Simulation summary

## V_O + N near the interface of a-La2O3 on a-SiO2, depth in a-La2O3 = 0.5 Å, relative to interface 1
HSE06 results
remark: one site in one model; includes a wider rearrangement of the stack; this method missed its lab check
transition level above valence band of amorphous La2O3 (+2/+1): 1.74 eV

## H_i near the a-La2O3/a-HfO2 interface, d = 5.2 Å from interface 1 into a-HfO2, bonding: 1 O (q = +1), 3 Hf (q = -1)
TASK results
remark: one site in one model; a metastable level in HSE06; the H stays a proton, with its electrons on the stack's own atoms; the same calculation in HSE06 missed its lab check
transition level above valence band of amorphous La2O3 (+1/0): 4.52 eV
transition level above valence band of amorphous La2O3 (0/-1): 0.28 eV